Simulation summary

compound  case  functional  remark  result
amorphous indium gallium zinc oxide with an atomic ratio of In:Ga:Zn = 1:1:2  Zn atom (bonded to 3 O and 1 H; to 4 O without the defect; 1.87 Å from the defect) at an O vacancy holding one H (charge +1; as H on metal; the missing O was bonded to 1 Ga and 2 Zn; nearest metals Ga at 1.9 Å, Zn at 1.9 Å, Zn at 2.5 Å, Ga at 3.3 Å and Zn at 3.4 Å)  LAK on r²SCAN geometries  such values missed their lab check; a learned potential made the glass; the sign means little, as η is near 1  nuclear quadrupole coupling constant C_Q of ⁶⁷Zn 27.6 MHz
amorphous Ga-Zn mixed oxide with a molar Ga-to-Zn ratio of 1:1  Zn atom (bonded to 4 O; 3.73 Å from the defect) at an O vacancy holding one H (charge -1; as H on metal; the missing O was bonded to 2 Ga and 2 Zn; nearest metals Ga at 1.1 Å, Ga at 1.7 Å, Zn at 2.3 Å, Zn at 2.4 Å and Zn at 3.5 Å)  DFT-r2SCAN  such values missed their lab check; a learned potential made the glass; metals trap two of the electrons  nuclear quadrupole coupling constant C_Q of ⁶⁷Zn -14.9 MHz; quadrupole asymmetry parameter η 0.83